First-principles data

Compound	Symmetry	Functional	Remark	Result
Al1 Cu1 Ir1 Ru1	F-43m	r²SCAN	-	DOS within ~0.2 eV of EF 1.120 states/eV per atom; ⟨vF⟩ 3.479 10⁵ m/s; polarization-averaged intraband plasma energy 5.582 eV; ρ × λ (directional average) 6.671 10⁻¹⁶ Ω m²
LaAl2LuO6	P3m1	MACE-MPA-0 (machine-learned potential)	without LO-TO splitting	highest-frequency Γ mode without LO–TO splitting 788 cm-1
TaNi2Si2	I4/mmm	LDA	-	enthalpy of formation -0.6 eV per atom
Ga5 Pt1 Sc3	P-62m	r²SCAN	-	DOS within ~0.2 eV of EF 0.228 states/eV per atom
I4 K2 Rb1 Tl1	P2/m	HSE	-	calculated VBM–CBM gap 4.3 eV
Sn3PbS3Se	Cm	HSE	-	enthalpy of formation -0.4 eV per atom
Cd2 Sn1 Te4 Tl2	C2/m	GGA-PBEsol	-	volume per atom 32 A^3/atom
Bi1 F1 S3 Se2	P1	HSE06+D3(BJ)	-	volume per atom 23 A^3/atom